{"compound": "Ru₃Sr₂BaO₉", "space_group": "#65", "method": "MS2", "electronic DOS in a window of about ±0.4 eV centered on the Fermi energy [states/eV per atom]": 0.307, "spin polarization ratio near the Fermi energy [%]": -54.01, "maximum spin magnetic moment on a single atom [μB]": 1.344}
{"compound": "PtCu₄Co₃", "space_group": "#156", "method": "PBEsol", "a-axis length [Å]": 2.554, "cell parameter along the c axis [Å]": 16.55, "volumetric mass density [g cm⁻³]": 11.12, "average distance from each atom to its closest neighbor [Å]": 2.482, "shortest center-to-vertex distance in the Co coordination polyhedron [Å]": 2.378, "longest Co–X distance (X = first-shell neighbor) [Å]": 2.554}